Crystal, Symmetry, Case, experiment, Theory, Result
ZnAlBO4, I-4, -1.6% biaxial strain in the (001) plane, -, DD-r2SCANH, calculated Eg^dir 8.466 eV
AcCsF₄, "P4/mmm, tetragonal", +2% strain applied along the [001] axis, -, WC, calculated Eg^dir 6.410 eV
ordered Rb₀.₅Li₀.₅Cl, "P4/nmm, tetragonal", +2.4% strain applied along the [001] axis, -, HSE, calculated Eg^dir 6.342 eV
Cu₂BeSiS₄, "I4̄2m, tetragonal", -, -, PBE0, calculated Eg^dir 3.558 eV
Fe₃Ru₃TiHf₂Ge₃, "Imm2, orthorhombic", -, -, SCAN+rVV10, calculated Eg^dir 0.552 eV
chalcopyrite silver indium ditelluride, -, +2.25% strain applied along the [110] axis, "unstrained AgInTe2 (I-42d): smallest direct gap 1.12 eV (300 K, absorption)", MS-PBEl, calculated Eg^dir 0.198 eV
chalcopyrite copper aluminum telluride, -, "(100) biaxial strain, ε = +3%", unstrained CuAlTe2 (I-42d): band gap 2.06 eV (approximate), GGA-PBEsol, calculated Eg^dir 0.925 eV
BaSe₂S, "P4̄2₁m, tetragonal", -2% strain applied along the [100] axis, -, HISS, calculated Eg^dir 2.359 eV
BiLi₂Rb₄Sb, "Amm2, orthorhombic", -1.5% strain applied along the [001] axis, -, HSE12, "calculated Eg^dir 1.408 eV; elastic strain energy 0.469 meV atom⁻¹; uniaxial stress (+ tensile, − compressive) -0.247 GPa"
InCaCl₃, "Cmcm, orthorhombic", in the unit cell of CaInBr₃, -, HSE12+SOC, calculated Eg^dir 4.487 eV
Co₂SbAsTe₂, "P2₁, monoclinic", -, -, TASK, calculated Eg^dir 0.662 eV
CaKCO₃F, "P6̄m2, hexagonal", -, -, TASK, calculated Eg^dir 7.015 eV
AlGaCaS₄, "P4/nbm, tetragonal", -, -, CAM-B3LYP, calculated Eg^dir 6.709 eV; isotropic shear modulus μ (Hill approximation) 23.20 GPa; E_VRH 58.49 GPa; C11 54.91 GPa; C12 32.94 GPa; C13 17.18 GPa
SrLiSb, "P4/nmm, tetragonal", -, -, PBEsol+SOC, calculated Eg^dir 0.502 eV
scandium orthotantalate, "I4₁md, tetragonal", -, -, r²SCAN, calculated Eg^dir 4.018 eV
barium titanium oxide, "Amm2, orthorhombic", +1.5% [001]/[010] shear strain, "unstrained BaTiO3 (tetragonal, P4mm): smallest direct gap 3.13 eV (single crystal, 298 K, from k^2 extrapolation, optical absorption edge)", HISS, calculated Eg^dir 4.861 eV